DFT results

PET-OMAD-S (machine-learned potential) run on Pb₃S₂Se (space group #44) (remark: doubtful) finished: bulk modulus = 51 GPa